Task: estimate the HSE06 hybrid DFT result for a Ga dangling bond with three N back-bonds plus an added H atom near the interface between Si₃N₄ and GaN(11̄00) (0.6 angstroms inside the GaN from interface 1) (remark: one site in one model; a lower structure may be missing; not checked against measurements).
Answer: H trapping energy relative to the H interstitial 5.3 Å into GaN (positive = bound), EF at the gap center of GaN 0.23 eV and E_bind(H) w.r.t. H_i 5.3 Å into GaN, positive if bound, EF at CBM(GaN) 2.46 eV